Calculated properties

Compound & Symmetry & System & Method & Remark & Result \\
\hline
V2PBr & Amm2 & at 10 GPa & GGA-PBE & - & lattice parameter b 3.192 angstrom; density 6.101 g cm⁻³ \\
TaVMoO8 & P1 & P1 order with 100% unlike pairs & DFT-LDA & doubtful: the cell's symmetry or starting geometry may have kept it from a lower structure & conduction-band effective mass 0.76 m_0 \\